Calculated properties

Within r2SCAN meta-GGA, Au$_{6}$Cu$_{2}$Ga (C2/m) is found to have a DOS within ~0.4 eV of E$_{F}$ of 0.279 states/eV per atom.

Within r2SCAN meta-GGA, Sr$_{4}$Mn$_{3}$ReSi$_{4}$ (I-42m) is found to have a DOS within ~0.4 eV of E$_{F}$ of 0.490 states/eV per atom, a spin polarization P close to the Fermi level of 1.96 %, a Hill shear modulus of 24.94 GPa, a Young's modulus (Voigt–Reuss–Hill average) of 57.17 GPa, a largest on-site spin moment of 3.812 Bohr magnetons and a VRH Poisson's ratio of 0.146.

A neutral magnesium vacancy in MgLa$_{2}$Ge$_{2}$ (P4/mbm) (30-atom supercell) was studied in r2SCAN meta-GGA, where its DOS within ~0.4 eV of E$_{F}$ equals 0.421 states/eV per atom.

Within r2SCAN meta-GGA, substitutional copper on the ruthenium site in TaMn$_{4}$Ru (F-43m) (site fraction 1/4) (remark: doubtful: the average over energy may be far from the value at the Fermi level itself, and can even change the other way) is found to have a DOS within ~0.4 eV of E$_{F}$ of 1.160 states/eV per atom.

Within SCAN+rVV10, WAl$_{5}$ (P6$_{3}$22) is found to have a DOS within ~0.4 eV of E$_{F}$ of 0.172 states/eV per atom.

Within DFT (PBEsol), HfTi$_{5}$In$_{6}$ (Immm) is found to have a DOS within ~0.4 eV of E$_{F}$ of 0.836 states/eV per atom, a Hill shear modulus of 61.19 GPa, a Young's modulus (Voigt–Reuss–Hill average) of 154.7 GPa, a VRH Poisson's ratio of 0.264, an aggregate compressional wave velocity V$_{P}$ of 4.842 km/s and a polycrystalline shear wave velocity of 2.743 km/s.

Within r2SCAN meta-GGA, a sheet of TiV2Se6 is found to have a DOS within ~0.4 eV of E$_{F}$ of 0.370 states/eV per atom, a spin polarization P close to the Fermi level of 69.52 % and a largest on-site spin moment of 1.342 Bohr magnetons.

A neutral platinum vacancy in Mo$_{6}$PtAg (Pm-3) (32-atom supercell) was studied in WC, where its DOS within ~0.4 eV of E$_{F}$ equals 0.921 states/eV per atom.

Within optPBE-vdW, TiVPd$_{4}$ (C2/m) is found to have a DOS within ~0.4 eV of E$_{F}$ of 0.868 states/eV per atom.

A neutral molybdenum vacancy (next to 7 Mo and 7 Nb) in Nb$_{3}$Mo$_{4}$ (R3m) (28-atom supercell) was studied in MS-B86bl, where its DOS within ~0.4 eV of E$_{F}$ equals 0.776 states/eV per atom.

Co substituting for Ir in MoIr3 (P63/mmc) (1 in 18) was studied in r2SCAN meta-GGA, where its DOS within ~0.4 eV of E$_{F}$ equals 0.636 states/eV per atom.

Substitutional lithium on the zinc site (14-fold site) in NbCu$_{2}$Zn$_{3}$ (P4/mmm) (site fraction 1/12) was studied in r2SCAN meta-GGA, where its DOS within ~0.4 eV of E$_{F}$ equals 0.341 states/eV per atom.

HfV8MoW2 (P3m1) was studied in TM, where its DOS within ~0.4 eV of E$_{F}$ equals 0.735 states/eV per atom.

La$_{2}$FeMoCu$_{2}$Al$_{10}$ (C2) was studied in WC, where its DOS within ~0.4 eV of E$_{F}$ equals 0.532 states/eV per atom and its spin polarization P close to the Fermi level equals -11.23 %.

Zr$_{3}$TiCu$_{2}$Au$_{6}$ (I4mm) was studied in r2SCAN meta-GGA, where its DOS within ~0.4 eV of E$_{F}$ equals 0.415 states/eV per atom, its spin polarization P close to the Fermi level equals 22.81 %, its largest on-site spin moment equals 0.841 Bohr magnetons and its energy of mixing ΔE$_{mix}$ (reference states: Zr$_{2}$CuAu$_{3}$ and Ti$_{2}$CuAu$_{3}$, both in space group P4mm) equals -3.508 meV/atom.

Within DFT (PBEsol), Pt$_{5}$Ni$_{7}$ (C2/m) is found to have a DOS within ~0.4 eV of E$_{F}$ of 1.482 states/eV per atom, a spin polarization P close to the Fermi level of -46.07 %, a Hill shear modulus of 96.00 GPa, a Young's modulus (Voigt–Reuss–Hill average) of 255.0 GPa, a largest on-site spin moment of 0.791 Bohr magnetons and a VRH Poisson's ratio of 0.328.